Calculated properties

crystal  symmetry  method  spectral width of the indefinite-permittivity range [eV]  interband ε2 averaged over 800–2500 nm
ScZr4Se8  R-3m, rhombohedral  DFT (r2SCAN)  0.30  3.6
CaZn4  I4/mmm, tetragonal  DFT (r2SCAN)  0.00  42
LaPdIn4  Cmcm, orthorhombic  DFT (r2SCAN)  0.00  48
Sc6P3SeS2  C2/m, monoclinic  DFT (r2SCAN)  0.00  3.7
Sc2Ga8Al  P4/mmm, tetragonal  DFT (r2SCAN)  0.00  63
Mg6RhCu2  P-3m1  DFT (r2SCAN)  0.00  32
Ca2La3Rh2  C2/m, monoclinic  DFT (r2SCAN)  0.00  36
Pt2InSn  Pmmn, orthorhombic  DFT (r2SCAN)  0.00  13
Hf3NiC  Cmcm, orthorhombic  DFT (r2SCAN)  0.00  37
Y5Ni2As  I4/mcm, tetragonal  DFT (r2SCAN)  0.00  37
ScMgPt4Ga2  P4/mmm, tetragonal  DFT (r2SCAN)  0.00  25
Sr2Rh3PtSn4  P-4m2, tetragonal  DFT (r2SCAN)  0.00  37